formula; symmetry; case; theory; remark; result
reaction Ir(C2H4)2(Cp)* → Ir(cyclo[CCHCHCHCH])(C2H4)2* + H* on Ir(211) precovered with 5.5 H per nm²; -; lateral cell area: 1.82 nm²; harmonic transition-state theory on optB88-vdW//rev-vdW-DF2; "the same calculation in rev-vdW-DF2 missed its lab check on clean surfaces' barriers; may be too fast, as any rise to the separated fragments isn't counted"; "log10 of the forward rate constant in s⁻¹ (200 °C) 4.2; log10 of the forward rate constant in s⁻¹ (300 °C) 5.9; log10 of the forward rate constant in s⁻¹ (400 °C) 7.1; log10 of the reaction probability per collision from the gas (300 °C, if the layer doesn't block it) 0.0"
a regular O atom near the interface of amorphous HfO2 on amorphous In3GaZn2O8; -; 1.7 Å into the amorphous In3GaZn2O8 from interface 1, total charge +1, reaction: O-H → H on another O, sought towards the channel's middle; r2SCAN + harmonic transition-state theory; "one path at one site in one model; only H's modes are counted; no tunnelling; not checked against measurements"; "kinetic isotope effect on the forward rate, hydrogen over deuterium (at 125 °C) 2.8; kinetic isotope effect on the forward rate, hydrogen over deuterium (at 400 °C) 2.0"
H-terminated Si(100)-(2×1), one H per surface dimer atom; -; reaction Si-H* + SiH3Cl → Si-SiH3* + HCl, slab cell with a surface area of 1.18 nm²; r2SCAN+rVV10; -; "H-Cl distance at the transition state (a bond that the reaction forms) 2.03 Å; Si-Si distance at the transition state (a bond that the reaction forms) 2.65 Å; Si-H distance at the transition state (a bond that the reaction breaks) 1.69 Å; Si-Cl distance at the transition state (a bond that the reaction breaks) 3.05 Å; lower bound on the transition state's imaginary frequency 308 cm-1"
gaseous TiCl(NH3); -; name: amminechlorotitanium; ωB97M-V//ωB97X-D3(BJ); "not checked against measurements; a ground state's spin is unsure"; "vertical ionization energy 5.95 eV; adiabatic ionization energy 5.73 eV"
hydroxylated monoclinic ZrO2(-111), with 4.5 bridging OH per nm², carrying the product of O-H* + Ru(EtCp)2 → O-Ru(EtCp)* + EtCpH; -; reaction Ru(EtCp)* + H2 → RuH* + EtCpH, 1.33 nm² periodic slab, gas held at 10 Pa; transition-state theory on HSE06-D3(BJ)//r2SCAN+rVV10; "not checked against measurements; a lower path may exist; the precursor's own reaction is doubtful"; "Arrhenius activation energy of the reaction from the adsorbed state (250 °C) 1.39 eV; log10 of the rate constant of the reaction from the adsorbed state in s⁻¹ (250 °C) -0.5; log10 of the reverse rate constant in s⁻¹ (250 °C) 0.8; log10 of the forward rate per site in s⁻¹, ignoring the reverse reaction (250 °C) -9.6"
In4AsP3; P-43m, No. 215; interstitial chromium (Cr_i), chemically ordered alloy, growth conditions giving the lowest formation energy, Δμ(Cr) = -0.4 eV with respect to elemental Cr; r2SCAN+rVV10 with HSE06 band edges; "a lower state may be missing; not checked against measurements"; "formation energy with Fermi level at valence band top (charge +2) 0.78 eV; formation energy with Fermi level at valence band top (charge +1) 0.89 eV; formation energy with Fermi level in mid gap 1.47 eV"
the gas-phase reaction GeH2(PH3) → GeH2 + PH3; -; -; ωB97M(2)//PBE0-D3(BJ); not checked against measurements; bond dissociation enthalpy at 298 K 83.4 kJ/mol
nitrogen dangling bond with two Ga and one Al back-bond neighbors near the interface between Al2O3 and Al0.25Ga0.75N(0001); -; 1.1 Å into the Al0.25Ga0.75N from interface 2, the N face, (000-1), of Al0.25Ga0.75N against Al2O3, total charge +1, reaction: among the atoms of N-H + H on an anion, a step that breaks N-H and O-H and forms N-H and O-H; r2SCAN meta-GGA; "one path at one site in one model; a more direct path may be much lower; more than one step, with one saddle converged; only H's modes are counted; not checked against measurements"; "zero-point correction to the forward barrier (with hydrogen) -0.163 eV; zero-point correction to the forward barrier (with deuterium) -0.115 eV; zero-point correction to the reverse barrier (with hydrogen) -0.163 eV; zero-point correction to the reverse barrier (with deuterium) -0.115 eV; zero-point correction to the reaction energy (with hydrogen) 0.000 eV; zero-point correction to the reaction energy (with deuterium) 0.000 eV"
alpha-aluminium oxide; R-3c, No. 167; tantalum atom occupying an aluminum lattice site (TaAl), +2 charge state, 1 × 10²⁰ defects per cm³, excluding phonon scattering by free carriers; r2SCAN + T-matrix and Boltzmann transport; "this method missed its lab check on dopants that give free carriers; the defect's scattering is probably a little low; may not be converged in the phonon mesh"; "lattice thermal conductivity at 300 K (perpendicular to c) 25.2 W/(m K); lattice thermal conductivity at 300 K (along c) 26.0 W/(m K)"
α-cristobalite SiO2(101) surface with 4.9 single silanol groups per nm²; -; band of the antisymmetric C-H stretch of CH3 bonded to Si (4 modes per cell) at the reacting site after the step O-H* + SiMe2(NMe2)2 → O-SiMe2(NMe2)* + HNMe2, A_cell = 1.6 nm²; r2SCAN+rVV10; the product may have lower forms; "mean length of the stretching bonds 1.094 Å; Cartesian force constant between the bond's two atoms (along the bond) 30.1 eV/Å²"
amorphous In-Ga-O with In:Ga = 3:1; -; "In atom (bonded to 6 O; 2.88 Å from the defect) at interstitial H (charge -1; as a hydroxyl; nearest metals In at 2.7 Å, In at 2.7 Å, In at 2.7 Å, In at 2.8 Å and In at 2.9 Å)"; r2SCAN meta-GGA; "such values missed their lab check, which had only other elements; a learned potential made the glass; it may ionize in a larger cell; metals trap two of the electrons, and in HSE06 such forms are almost never as stable as charge +1"; "quadrupole coupling C_Q of ¹¹⁵In 155 MHz; field-gradient asymmetry η 0.85"
gas-phase dissociative ionization e⁻ + SeCl(OMe) → Se(OMe)⁺ + Cl + 2 e⁻; -; -; ωB97M-V//ωB97X-D3(BJ); not checked against measurements; thermochemical threshold energy at 0 K 11.37 eV
InGaZnO4 (indium gallium zinc oxide); P2/m, No. 10; selenium atom occupying an oxygen lattice site (SeO), Ga and Zn ordered in rows, charge +3, spin 1/2, on the O site with 1 Ga and 3 In at a mean 2.15 Å, about C1 symmetry, nucleus: Se with 1 O at 1.84 Å, 2 In at 2.50 to 2.89 Å and 1 Ga at 2.63 Å, part of the defect and with the most spin; DD-PBE0 on HSE06 geometries; "this charge is never the stable one; the isotropic part lacks core polarization"; "isotropic ⁷⁷Se hyperfine coupling a 741 MHz; axial ⁷⁷Se hyperfine coupling b (A∥ = a + 2b) 251 MHz"
gaseous Fe(C2H4)(CO)4; -; name: tetracarbonyl(ethylene)iron; binary-encounter-Bethe (BEB) theory on Hartree-Fock orbitals with an ωB97M-V threshold; "not checked against measurements; its ionization threshold is unsure; Hartree-Fock's electronic state may differ from DFT's"; "total electron-impact ionization cross section at 70 eV 16.8 Å²; total electron-impact ionization cross section at 100 eV 17.5 Å²; total electron-impact ionization cross section at 200 eV 15.3 Å²; total electron-impact ionization cross section at 500 eV 9.75 Å²; total electron-impact ionization cross section at 1000 eV 6.12 Å²"
pair of neutral Sc and Ga atoms in vacuum; -; collision: head-on, energy: CM frame, electronic state: lowest found; scalar-relativistic ωB97M-V; not checked against measurements; "distance of closest approach (at 1000 eV) 0.523 Å; distance of closest approach (at 3000 eV) 0.3585 Å"
bare Cu(111); -; Ge atom (bonded to 2 H, and to 3 Cu of the surface) of intact adsorbed GeH2, coverage 1.14 per nm²; r2SCAN ΔSCF on r2SCAN+rVV10 geometries; "not checked against measurements; a 3p hole stands in for the 3d one; at best metastable, as a reacted form is lower"; "core-level Ge 3d5/2 binding-energy shift (relative to Ge bonded to 2 H in gaseous GeH2, after adding the adsorbate-free surface's work function) -4.15 eV; initial-state part of the Ge 3d5/2 shift (relative to Ge bonded to 2 H in gaseous GeH2, after adding the adsorbate-free surface's work function) 0.06 eV; final-state (screening) part of the Ge 3d5/2 shift (relative to Ge bonded to 2 H in gaseous GeH2, after adding the adsorbate-free surface's work function) -4.21 eV"